{"formula": "ordered MgS₀.₂Se₀.₈", "sg": "R3m", "xc": "PET-OMat-S (machine-learned potential)", "bulk modulus [GPa]": 46}
{"formula": "Ge₃Hf₃N₈", "sg": "Cc", "xc": "DFT-PBE", "calculated band gap [eV]": 2.26}
{"formula": "HfZrNbN₃", "sg": "I4mm", "case": "biaxial ε_∥ = -2%, (110) plane", "xc": "DFT-PBEsol", "calculated band gap [eV]": 0.00}
{"formula": "Cd₅ZnS₆", "sg": "P3m1", "case": "biaxial ε_∥ = -1%, (0001) plane", "xc": "Stillinger-Weber (force field)", "energy relative to the unstrained cell [meV/atom]": 2.163, "mean in-plane stress, positive in tension [GPa]": -1.485}